First-principles data

Compound; Symmetry; Method; Remark; Heat of formation [eV/atom]
HfLi4Zn; F-43m; DFT-LDA; doubtful: it includes the strain energy of another functional's geometry; 0.22
tetragonal Ga₂Rh₂ZrHfMg₂; P-4m2, tetragonal; PET-OMat-S (machine-learned potential); -; -0.50